First-principles data

Crystal; Symmetry; Case; Method; Remark; top zone-centre optical mode [cm-1]
PbSb2O6; P-31m; -0.75% uniaxial strain along [1-100]; DFT-PBEsol; without LO-TO splitting; 643
trigonal Fe7Co2; P-3m1; -; PET-OMat-S (machine-learned potential); without LO-TO splitting; 280